Calculated properties

According to HSE06 hybrid DFT, a Sb dopant on an Y site (Sb_Y) in cubic Y2O3 (charge +1, spin 1/2, on the Y site with 6 O at a mean 2.28 Å, about C3 symmetry, nucleus: Y with 6 O at 2.27 to 2.31 Å, 5.3 Å from the atom with the most spin, mean of 3 alike) (remark: this charge is never the stable one; the isotropic part lacks core polarization) has a smallest-magnitude principal value of the ⁸⁹Y hyperfine tensor of -1.15 MHz, a ⁸⁹Y hyperfine A-tensor eigenvalue of second-largest magnitude of -1.19 MHz and a ⁸⁹Y principal hyperfine coupling constant (largest in magnitude) of -1.31 MHz. According to r²SCAN + transition-state theory with a kT/h prefactor, a regular O atom near the interface of SiO2 on Si0.5Ge0.5(001) strained to Si (0.5 Å into the amorphous SiO2 from interface 2, total charge +1, reaction: H in a bond of the channel → H on the interface's O) (remark: one path at one site in one model; more than one step, with one saddle converged; not checked against measurements) has a log10 of the zero-point-energy-corrected forward reaction frequency in Hz (s⁻¹) at 125 °C of -3.2, a log10 of the zero-point-energy-corrected forward reaction frequency in Hz (s⁻¹) at 400 °C of 3.6, a zero-point-corrected log10 of the reverse reaction rate in s⁻¹ at 125 °C of 2.7 and a zero-point-corrected log10 of the reverse reaction rate in s⁻¹ at 400 °C of 7.1. At the DD-PBE0 on HSE06 geometries level, an Os dopant on a Zr site (Os_Zr) in monoclinic ZrO2 (charge -1, spin 1/2, about C1 symmetry, nucleus: Zr with 7 O at 2.04 to 2.29 Å, 3.34 Å from the atom with the most spin) (remark: hardly checked against measurements for such a metal; the isotropic part lacks core polarization) shows an axial hyperfine parameter b of ⁹¹Zr (defined by A∥ = a + 2b) of -0.71 MHz. At the r2SCAN meta-GGA level, a defect pair of a Si dopant on a Hf site and a Si dopant on a Hf site (Si_Hf–Si_Hf) in HfZrO4 (space group Pc, no. 7) (polar orthorhombic phase, Hf and Zr in alternate (001) planes, charge 0, C1 symmetry, local vibrational mode: the 2nd highest of 3 found about its light atoms, mainly a stretch of O-Si) (remark: may lie within the host's longitudinal optical band) shows a KE(O)/KE(mode) for O at 1.71 Å from defect Si (lower ratio of 2 such atoms) of 0.02. According to rev-vdW-DF2, the band of the C-N stretch of N bonded to C and Mo (mixed with the symmetric Mo-N stretch of N bonded to C and Mo; the highest in wavenumber of 3 such; one mode per cell) at the reacting site after the step Si-H* + Mo(NtBu)2(NMe2)2 → Si-Mo(NtBu)2(NMe2)* + HNMe2 on H-terminated Si(100)-(2×1) (one H per dimer atom) (1.2 nm² supercell) (remark: not checked against measurements; the product may have lower forms) has an integrated IR absorption intensity per cell, polarised along the surface normal of 17 km/mol. According to r2SCAN meta-GGA, the V_O + 2H defect close to the HfO2/Si(001) interface (depth 6.5 Å into a-HfO2 above interface 1, the upper Si(001) face) (remark: one site in one model; a metastable level in HSE06; the passivant doesn't stay bonded at the defect; an unsure charge correction; its depth differs with its charge; the same calculation in HSE06 missed its lab check) has a +4/+3 CTL with respect to the VBM of Si of 0.32 eV. According to HSE06 hybrid DFT, an O vacancy with added H and F near the interface of SiO2 on the polar faces of 4H-SiC (0.9 Å into a-SiO2 from interface 1 (a-SiO2 on Si-face (0001) 4H-SiC)) (remark: one site in one model; its depth differs with its charge; not checked against measurements) has a binding energy (positive if bound) w.r.t. free H and F atoms, total charge 0 before and after of 6.81 eV, a binding energy (positive if bound) relative to a free H atom and a free F atom (Fermi level at mid-gap of 4H-SiC) of 6.81 eV and a binding energy (positive if bound) relative to a free H atom and a free F atom (Fermi level at the CBM of 4H-SiC) of 6.81 eV. According to PBE0-D3(BJ)//ωB97X-D3(BJ), the gas-phase reaction of V(N(CH3)2)4 with N2H4 to form V(N(CH3)2)3(NH2NH) and HN(CH3)2 (remark: the same calculation in ωB97M-V missed its lab check on transition metals' reaction enthalpies) has an enthalpy change of the reaction at 298 K of 4.9 kJ/mol. At the r2SCAN meta-GGA level, an O atom (neighbours In at 2.04 Å (which has 5 O), In at 2.13 Å (5 O), In at 2.30 Å (6 O); 3.77 Å from the defect) at an O vacancy holding one H (charge 0; as H on metal; the missing O was bonded to 3 In; nearest metals Ga at 2.0 Å, In at 2.3 Å, In at 2.3 Å, In at 2.6 Å and In at 3.7 Å) in amorphous 4:1:1 indium-gallium-zinc oxide (remark: not checked against measurements; a learned potential made the glass; the structure isn't a minimum in HSE06; it may ionize in a larger cell; this form is never the stable one in HSE06) shows a ¹⁷O isotropic hyperfine coupling constant of -52.7 MHz, a principal ¹⁷O hyperfine coupling constant of smallest magnitude of -38.2 MHz, an intermediate-magnitude ¹⁷O A-tensor principal component of -38.9 MHz and a ¹⁷O hyperfine principal value (largest in magnitude) of -81.0 MHz. According to r²SCAN ΔSCF on r²SCAN+rVV10 geometries, a C atom (in C4H10AlO; bonded to 3 H and Al) of reacted AlMe2(OiPr) (split into C4H10AlO (on Cu and O) and CH3 (on O)) on bare Cu2O(111) surface (areal coverage of 0.81 per square nanometer) (remark: its lab check passed, but had no case like this; another termination may be more stable; the surface is metastable, as it has a lower form; includes a rearrangement of the slab; other products may be lower) has a BE(C 1s) relative to E_vac of the surface prior to adsorption (single-line experimental calibration) of 288.52 eV. According to PBEsol on rescaled r²SCAN geometries, a suspended 0.97 nm diameter [2-1-10]-oriented nanowire of hexagonal VSi2 (space group P6222, no. 180) (27 atoms per unit cell, composition V9Si18) (remark: partly reconstructed from the ideal cut) has a max. site magnetic moment of 0.96 μB, a minimum local magnetic moment (negative if antiparallel to the largest) of -0.01 μB and a signed sum of atomic magnetic moments in the 27-atom cell of 2.26 μB. According to r²SCAN+rVV10, the etch step (*Ge)(*GeH)GeCl2 + HCl(g) → (*Ge)GeCl3 + *GeH2 (HCl breaking the Ge-Ge chain bond; once the site has reacted with 1 HCl) on Ge(110):H (1 H per top Ge) (1.36 nm² supercell) (remark: its k-points omit Γ, so the gap may be too wide) has a slab HOMO energy vs. vacuum before the reaction step of -5.36 eV and a lowest unoccupied level of the slab relative to the vacuum level before reaction of -3.64 eV. According to PBEsol ΔSCF on r²SCAN+rVV10 geometries, a C atom (bonded to H, 2 C and Co; C-C 1.50 to 1.51 Å, C-Co 2.02 Å) of intact adsorbed CoCp2 on pristine Ir(111) (areal coverage of 0.98 per square nanometer) (remark: not checked against measurements; partly dissociated, with a bond stretched by over 18%; may be in another magnetic state) has a XPS chemical shift of C 1s vs. C bonded to 4 H in CH4(g) (adsorbate-free surface work function added) of -1.63 eV. According to RPBE on r²SCAN geometries, one impact of a neutral 25 eV Ar atom on α-cristobalite SiO2(101) with 4.9 single silanols per nm², after adding 2.5 HF per nm² (incident along the normal, aimed at a point 0.1 Å from the highest Si atom, on a line that passes 0.65 Å from F 0.4 Å above the top and 0.10 Å from Si 1.1 Å below the top, slab at 0 K, at the moment of the greatest force on the projectile) (remark: not checked against measurements; one trajectory, not a mean) has a potential energy V (zero for the slab at rest with the projectile far away) of 8.54 eV. At the G0W0@ωB97X-D3(BJ)//ωB97X-D3(BJ) level, gaseous SiH3(OCH2CF3) (name: (2,2,2-trifluoroethoxy)silane) (remark: not checked against measurements) shows an ionization energy of occupied level 12, counted from the highest, degenerate levels grouped of 20.5 eV, an ionization energy of occupied level 13, counted from the highest, degenerate levels grouped of 20.5 eV, an ionization energy of occupied level 14, counted from the highest, degenerate levels grouped of 22.7 eV, an ionization energy of occupied level 15, counted from the highest, degenerate levels grouped of 25.3 eV, an ionization energy of occupied level 16, counted from the highest, degenerate levels grouped of 32.3 eV and an ionization energy of occupied level 17, counted from the highest, degenerate levels grouped of 38.4 eV. According to PBEsol on HSE06 geometries, F on O's site next to La on Hf's site in monoclinic HfO2 (space group P21/c) (charge -1, spin 1/2, on the O site with 3 Hf at a mean 2.08 Å, about C1 symmetry, nucleus: La with 6 O at 2.22 to 2.43 Å and 1 F at 2.34 Å, part of the defect, 4.23 Å from the atom with the most spin) (remark: hardly checked against measurements for such a metal; this charge is never the stable one; the isotropic part lacks core polarization) has a ¹³⁹La Fermi contact hyperfine coupling of -0.48 MHz and an anisotropic ¹³⁹La hyperfine coupling constant b (A∥ = a + 2b) of 0.30 MHz.